First-principles data

When a single substitutional Ni impurity in the surface plane of Mo(100) is calculated with rev-vdW-DF2, the z(Ni) − z(top atoms of clean surface) is -0.21 Å, the shift of Ni from its lattice site is 0.30 Å, the closest nickel–molybdenum contact distance is 2.56 Å, the Bader net atomic charge Q(Ni) is -0.46 e and the maximum host-atom displacement is 0.27 Å.